Simulation summary

* methylated amorphous SiO2 with 2.8 Si-CH3/nm² and 1.4 OH/nm² (model of SiOCH), reaction O-H* + Hf(NMe2)4 → O-Hf(NMe2)3* + HNMe2 (Hf(NMe2)4 = tetrakis(dimethylamido)hafnium), 1.45 nm² cell, gas at 10 Pa: transition-state theory on optB88-vdW//r²SCAN+rVV10 (remark: not checked against measurements; an upper limit; one patch of a glass that a learned potential made; the slab may have a lower form) Arrhenius activation energy of desorption of the gaseous product (250 °C) 0.73 eV, log10 of the rate constant of desorption of the gaseous product in s⁻¹ (250 °C) 10.7
* bare copper(111), inhibitor layer of hexanethiol (bound by HexSH → C6H13S* + ½ H2), 1.48 nm² cell: RPBE//r²SCAN+rVV10 (remark: r2SCAN+rVV10 missed its lab check on layers' densities and losses) reaction energy per added molecule (from 4 to 4.7 per nm²) -0.76 eV, reaction energy per added molecule (from 4.7 to 5.4 per nm²) 1.45 eV, reaction energy per added molecule (from 5.4 to 6.1 per nm²) 0.05 eV, reaction energy per added molecule (from 6.1 to 6.7 per nm²) 7.30 eV
* Mo [Im-3m], Cr on a lattice site: r²SCAN relaxation volume (216-site supercell) -3.9 Å³, distance from the defect atom to the nearest Mo atom 2.70 Å, Bader charge of the Cr defect atom 0.25 e
* o-HfO2 [Pca21], substitutional N impurity at the O site complexed with a substitutional Si impurity at the Hf site, in its lowest form at each charge: HSE06 (remark: a charge isn't stable at this strain; not checked against measurements) transition level above the valence band top at +2% biaxial strain in the (001) plane (+3/+1) 2.249 eV